Simulation summary

Crystal; Case; Functional; Remark; Result
a-SiO₂ surface with OH coverage of 4.1 nm⁻²; "etch step (*O)SiF3 + HBr(g) → *OH + SiBrF3(g) (HBr breaking the last Si-O back bond; once the site has reacted with 2 HF), at the Si that starts bonded to F at 1.56, F at 1.57, F at 1.57 and O at 1.60 Å, whose 1.60 Å bond breaks, 1.45 nm² cell"; transition-state theory on HSE06-D3(BJ)//r2SCAN+rVV10 with a CCSD(T) cluster correction; "r2SCAN+rVV10 missed its lab check on barriers; a lower path may exist; one patch of a glass that a learned potential made; one site of one small amorphous model; the surface is metastable, as it has a lower form"; "log₁₀[r(1 Torr, 25 °C)/s⁻¹] for reaction from the gas phase (r per free site) -17.4; log₁₀[r(1 Torr, 250 °C)/s⁻¹] for reaction from the gas phase (r per free site) -9.1; log₁₀[r(1 Torr, 600 °C)/s⁻¹] for reaction from the gas phase (r per free site) -4.6; log10 of the forward rate constant (s⁻¹) at 25 °C, starting from the adsorbed reactant -13.4; log10 of the forward rate constant (s⁻¹) at 250 °C, starting from the adsorbed reactant -2.6; log10 of the forward rate constant (s⁻¹) at 600 °C, starting from the adsorbed reactant 3.1"
Ge(100)-(2×1), with one Cl on each dimer atom; "etch step (*Ge)GeCl3 + H(g) → *Ge• + GeHCl3(g) (H• breaking the last Ge-Ge back bond; once the site has reacted with 2 Cl2), 1.28 nm² cell"; transition-state theory on rev-vdW-DF2//r2SCAN+rVV10; "r2SCAN+rVV10 missed its lab check on barriers; includes the strain of a crowded layer; semilocal DFT tends to lower or remove radicals' barriers"; "log10 of the rate of passing over the activation barrier in s⁻¹ per available site, gas reactant at 1 Torr, 25 °C 2.8; log10 of the rate of passing over the activation barrier in s⁻¹ per available site, gas reactant at 1 Torr, 250 °C 3.8; log10 of the rate of passing over the activation barrier in s⁻¹ per available site, gas reactant at 1 Torr, 600 °C 4.3"
Cl-covered Si(001)-2×1, strained by +1.5% in its plane; reaction H(g) + Cl* → HCl(g) (abstraction by a radical) at a surface Si atom, 2.44 nm² cell; transition-state theory on HSE06-D3(BJ)//r2SCAN+rVV10 with a CCSD(T) cluster correction; r2SCAN+rVV10 missed its lab check on barriers; "log10 of the gas-surface reaction rate in s⁻¹ per free site at a reactant gas pressure of 1 Torr and 400 °C 2.2; log10 of the gas-surface reaction rate in s⁻¹ per free site at a reactant gas pressure of 1 Torr and 600 °C 3.1; log10 of the gas-surface reaction rate in s⁻¹ per free site at a reactant gas pressure of 1 Torr and 800 °C 3.7; log10 of the gas-surface reaction rate in s⁻¹ per free site at a reactant gas pressure of 1 Torr and 1000 °C 4.1"
otherwise H-passivated 4H-SiC(0001) surface with bilayer-high steps; reaction AlCl3(g) → AlCl2* + Cl* (dissociative adsorption) at two neighbouring atoms of a step's edge (bare C and bare C), 2.62 nm² cell; transition-state theory on r2SCAN+rVV10; "this method missed its lab check on barriers; a higher saddle may lie on the way; a spin crossing wasn't calculated; the saddle covers only a later part of the step"; "log10 of the gas-surface reaction rate in s⁻¹ per free site at a reactant gas pressure of 1 Torr and 1600 °C 4.1; log10 of the rate coefficient in s⁻¹ for crossing the barrier from the path's starting point at 1100 °C 11.6; log10 of the rate coefficient in s⁻¹ for crossing the barrier from the path's starting point at 1350 °C 11.7; log10 of the rate coefficient in s⁻¹ for crossing the barrier from the path's starting point at 1600 °C 11.8"
β-Si3N4(0001) with 6.0 OH and 6.0 NH per nm²; etch step (*N)2(*NH)SiF + HF(g) → (*N)(*NH)SiF2 + *NH (HF breaking the Si-N back bond (to *N)), 1.50 nm² cell; transition-state theory on r2SCAN+rVV10; "this method missed its lab check on barriers; the saddle may be that of another motion; the surface is metastable, as it has a lower form"; "log₁₀[r(1 Torr, 25 °C)/s⁻¹] for reaction from the gas phase (r per free site) -10.2; log₁₀[r(1 Torr, 250 °C)/s⁻¹] for reaction from the gas phase (r per free site) -5.1; log₁₀[r(1 Torr, 600 °C)/s⁻¹] for reaction from the gas phase (r per free site) -2.3; log10 of the forward rate constant (s⁻¹) at 25 °C, starting from the adsorbed reactant -9.0; log10 of the forward rate constant (s⁻¹) at 250 °C, starting from the adsorbed reactant -0.2; log10 of the forward rate constant (s⁻¹) at 600 °C, starting from the adsorbed reactant 4.5"
Si0.5Ge0.5(100)-(2×1), with one H on each dimer atom; etch step (*Ge)2(*SiH)GeH + HCl(g) → (*Ge)2GeHCl + *SiH2 (HCl breaking the Ge-Si dimer bond), 1.22 nm² cell; transition-state theory on ωB97M-V//r2SCAN+rVV10; "r2SCAN+rVV10 missed its lab check on barriers; one random arrangement of the alloy"; "log10 of the rate of passing over the activation barrier in s⁻¹ per available site, gas reactant at 1 Torr, 25 °C -19.7; log10 of the rate of passing over the activation barrier in s⁻¹ per available site, gas reactant at 1 Torr, 250 °C -9.9; log10 of the rate of passing over the activation barrier in s⁻¹ per available site, gas reactant at 1 Torr, 600 °C -4.5; base-10 logarithm of the forward rate constant in s⁻¹ at 25 °C, with the adsorbed state as the initial state -14.0; base-10 logarithm of the forward rate constant in s⁻¹ at 250 °C, with the adsorbed state as the initial state -3.3"
adsorbate-free Si(001)-2×1 with one As atom on the nearest crystallographically similar top site not bonded to the site; reaction SiH4(g) → SiH3* + H* (dissociative adsorption) at the two atoms of one dimer (bare Si and bare Si), 2.36 nm² cell; transition-state theory on rev-vdW-DF2//r2SCAN+rVV10; r2SCAN+rVV10 missed its lab check on barriers; "log10 of the gas-surface reaction rate in s⁻¹ per free site at a reactant gas pressure of 1 Torr and 400 °C 2.5; log10 of the gas-surface reaction rate in s⁻¹ per free site at a reactant gas pressure of 1 Torr and 600 °C 2.6; log10 of the gas-surface reaction rate in s⁻¹ per free site at a reactant gas pressure of 1 Torr and 800 °C 2.7; log10 of the gas-surface reaction rate in s⁻¹ per free site at a reactant gas pressure of 1 Torr and 1000 °C 2.9; base-10 logarithm of the rate constant (s⁻¹) at 400 °C, with the adsorbed state as the initial state 9.4; base-10 logarithm of the rate constant (s⁻¹) at 600 °C, with the adsorbed state as the initial state 10.0"
anatase TiO₂(101) fluorinated to 10.3 F per nm²; ligand transfer F* + SiCl4 → Cl* + SiFCl3, which hands Cl to a top Ti atom (originally bonded to 4 O and 2 F), 1.16 nm² cell; transition-state theory on rev-vdW-DF2//r2SCAN+rVV10; r2SCAN+rVV10 missed its lab check on barriers; "log10 of the rate of passing over the activation barrier in s⁻¹ per available site, gas reactant at 1 Torr, 150 °C -13.0; log10 of the rate of passing over the activation barrier in s⁻¹ per available site, gas reactant at 1 Torr, 250 °C -10.4; log10 of the rate of passing over the activation barrier in s⁻¹ per available site, gas reactant at 1 Torr, 350 °C -8.6; base-10 logarithm of the forward rate constant in s⁻¹ at 150 °C, with the adsorbed state as the initial state -4.7; base-10 logarithm of the forward rate constant in s⁻¹ at 250 °C, with the adsorbed state as the initial state -1.6; base-10 logarithm of the forward rate constant in s⁻¹ at 350 °C, with the adsorbed state as the initial state 0.5"
(111) surface of diamond covered with hydrogen except at the reaction site; "reaction C2H2(g) → C2H2* (addition to dangling bonds; one C atom bonds to the bare site) at a bare C atom, a neighbouring C bears H, 0.88 nm² cell"; transition-state theory on HSE06-D3(BJ)//r2SCAN+rVV10; r2SCAN+rVV10 missed its lab check on barriers; "log10 of the gas-surface reaction rate in s⁻¹ per free site at a reactant gas pressure of 1 Torr and 700 °C 2.5; log10 of the gas-surface reaction rate in s⁻¹ per free site at a reactant gas pressure of 1 Torr and 900 °C 2.7; log10 of the gas-surface reaction rate in s⁻¹ per free site at a reactant gas pressure of 1 Torr and 1100 °C 2.9"
H-precovered Si₀.₇₅Ge₀.₂₅(001)-(2×1), reaction site excepted, under −1.0% epitaxial strain to match Si; "reaction SiH2Cl2(g) → SiH2Cl* + Cl* (dissociative adsorption; SiH2Cl goes to the Ge atom and Cl to the Si atom) at the two atoms of one dimer (bare Si and bare Ge), 2.36 nm² cell"; transition-state theory on ωB97M-V//r2SCAN+rVV10; "r2SCAN+rVV10 missed its lab check on barriers; a barrierless path may exist; one random arrangement of the alloy"; "log10 of the gas-surface reaction rate in s⁻¹ per free site at a reactant gas pressure of 1 Torr and 400 °C 2.9; log10 of the gas-surface reaction rate in s⁻¹ per free site at a reactant gas pressure of 1 Torr and 600 °C 2.6; log10 of the gas-surface reaction rate in s⁻¹ per free site at a reactant gas pressure of 1 Torr and 800 °C 2.4; log10 of the gas-surface reaction rate in s⁻¹ per free site at a reactant gas pressure of 1 Torr and 1000 °C 2.3; base-10 logarithm of the rate constant (s⁻¹) at 400 °C, with the adsorbed state as the initial state 10.1; base-10 logarithm of the rate constant (s⁻¹) at 600 °C, with the adsorbed state as the initial state 10.4"
clean GaP(001)-(2×4) in the mixed-dimer model; "reaction PH3(g) → PH2* + H* (dissociative adsorption; PH2 goes to the Ga atom and H to the P atom) at the two atoms of one dimer (bare Ga and bare P), 2.36 nm² cell"; transition-state theory on HSE06-D3(BJ)//r2SCAN+rVV10; r2SCAN+rVV10 missed its lab check on barriers; "log10 of the gas-surface reaction rate in s⁻¹ per free site at a reactant gas pressure of 1 Torr and 400 °C 0.9; log10 of the gas-surface reaction rate in s⁻¹ per free site at a reactant gas pressure of 1 Torr and 550 °C 1.3; log10 of the gas-surface reaction rate in s⁻¹ per free site at a reactant gas pressure of 1 Torr and 700 °C 1.6; base-10 logarithm of the rate constant (s⁻¹) at 400 °C, with the adsorbed state as the initial state 5.7; base-10 logarithm of the rate constant (s⁻¹) at 550 °C, with the adsorbed state as the initial state 6.9; base-10 logarithm of the rate constant (s⁻¹) at 700 °C, with the adsorbed state as the initial state 7.8"